Calculations on ScMoSi (space group P6̄2m) with r2SCAN (remark: the magnetic order is undecided) yield a net magnetic moment μ of 0.24 Bohr magnetons per atom. With r2SCAN, we obtain for Li₄ReO₅ (space group I4/m) a net magnetic moment μ of 0.00 Bohr magnetons per atom. Calculations on ZrTiPt₆ (space group P6₃/mmc) with r2SCAN yield a net magnetic moment μ of 0.00 Bohr magnetons per atom. Calculations on Ca3Zn (space group Cmcm) with r2SCAN (remark: the magnetic order is undecided) yield a net magnetic moment μ of 0.07 Bohr magnetons per atom. With r2SCAN, we obtain for Y₆IrSe₅ (space group C2/m) a net magnetic moment μ of 0.00 Bohr magnetons per atom. With r2SCAN, we obtain for ZnTeO₄ (space group Pbcn) a net magnetic moment μ of 0.00 Bohr magnetons per atom. Calculations on Ce₃Ta₂N₆ (space group I4/mmm) with r2SCAN (remark: the magnetic order is undecided) yield a net magnetic moment μ of 0.28 Bohr magnetons per atom. With r2SCAN, we obtain for Ho₂Pt₈B (space group Amm2) (remark: 4f moments left out) a net magnetic moment μ of 0.00 Bohr magnetons per atom. Calculations on SrNiAl4 (space group Pmma) with r2SCAN yield a net magnetic moment μ of 0.00 Bohr magnetons per atom. With HSE06, we obtain for Nd₃BiO₄Cl₄ (space group Pmm2) (remark: 4f moments left out) a net magnetic moment μ of 0.00 Bohr magnetons per atom. Calculations on CaCu4P2 (space group R-3m) with r2SCAN yield a net magnetic moment μ of 0.00 Bohr magnetons per atom. With r²SCAN+rVV10, we obtain for Ge₂Te₃ (space group C2/m) a net magnetic moment μ of 0.00 Bohr magnetons per atom. Calculations on Li₂BaPbO₄ (space group I4̄2m) with r2SCAN yield a net magnetic moment μ of 0.00 Bohr magnetons per atom. With r2SCAN, we obtain for CaSc₂S₄ (space group Pnma) a net magnetic moment μ of 0.00 Bohr magnetons per atom. With r²SCAN+rVV10, we obtain for gamma-Sr₂GeSe₄ a net magnetic moment μ of 0.00 Bohr magnetons per atom. Calculations on GdNi₇O₁₂ (space group Im3̄) with r2SCAN (remark: the magnetic order is undecided) yield a net magnetic moment μ of 0.00 Bohr magnetons per atom. With r2SCAN, we obtain for Pb3CdNb2O9 (space group Cm) a net magnetic moment μ of 0.00 Bohr magnetons per atom. Calculations on LuPaO4 (space group P4/mmm) with HSE06 yield a net magnetic moment μ of 0.00 Bohr magnetons per atom. Calculations on stannite CuZn₂InSe₄ with HSE06 yield a net magnetic moment μ of 0.00 Bohr magnetons per atom. Calculations on Pt₂Te₃ (space group R3̄m) with rev-vdW-DF2 yield a net magnetic moment μ of 0.00 Bohr magnetons per atom. Calculations on LiTl₅O₈ (space group F4̄3m) with HSE06 yield a net magnetic moment μ of 0.00 Bohr magnetons per atom. With HSEsol, we obtain for CaTi(BO₃)₂ (space group R3̄) a net magnetic moment μ of 0.00 Bohr magnetons per atom. With r2SCAN, we obtain for Tb2SbO2 (space group I4/mmm) (remark: 4f moments left out) a net magnetic moment μ of 0.00 Bohr magnetons per atom. Calculations on rhombohedral dibismuth triselenide (space group R3̄m) with r²SCAN+D4 yield a net magnetic moment μ of 0.00 Bohr magnetons per atom.